Calculated properties

## gaseous MgCp(SH), name: (cyclopentadienyl)(sulfanyl)magnesium
binary-encounter-Bethe (BEB) theory on Hartree-Fock orbitals with an ωB97M-V threshold results
remark: this method missed its lab check
peak total electron-impact ionisation cross-section: 17.3 Å²

## gaseous InMe2(OAc), name: (acetato)dimethylindium
binary-encounter-Bethe (BEB) theory on G0W0 levels//ωB97X-D3(BJ) results
remark: this method missed its lab check
peak total electron-impact ionisation cross-section: 18.7 Å²

## gaseous Mo(NCMe), name: (acetonitrile)molybdenum
binary-encounter-Bethe (BEB) theory on G0W0 levels//ωB97X-D3(BJ) results
remark: not checked against measurements
peak total electron-impact ionisation cross-section: 14.7 Å²
electron energy at which the ionization cross section peaks: 67 eV

## gaseous BI, name: boron monoiodide
binary-encounter-Bethe (BEB) theory on G0W0 levels//ωB97X-D3(BJ) results
remark: this method missed its lab check
peak total electron-impact ionisation cross-section: 7.51 Å²

## gaseous Fe(CO)2(NO)2, name: dicarbonyldinitrosyliron
binary-encounter-Bethe (BEB) theory on Hartree-Fock orbitals with an ωB97M-V threshold results
remark: not checked against measurements; its ionization threshold is unsure; spin-contaminated
peak total electron-impact ionisation cross-section: 12.6 Å²

## gaseous GeH3(iPr), name: isopropylgermane
binary-encounter-Bethe (BEB) theory on Hartree-Fock orbitals with an ωB97M-V threshold results
remark: this method missed its lab check
peak total electron-impact ionisation cross-section: 12.6 Å²

## gaseous AuMe(N2), name: (dinitrogen)(methyl)gold
binary-encounter-Bethe (BEB) theory on G0W0 levels//ωB97X-D3(BJ) results
remark: not checked against measurements
peak total electron-impact ionisation cross-section: 13.3 Å²
electron energy at which the ionization cross section peaks: 78 eV

## gaseous Ta(O)Me, name: methyloxotantalum
binary-encounter-Bethe (BEB) theory on G0W0 levels//ωB97X-D3(BJ) results
remark: not checked against measurements; spin-contaminated
peak total electron-impact ionisation cross-section: 10.7 Å²
electron energy at which the ionization cross section peaks: 68 eV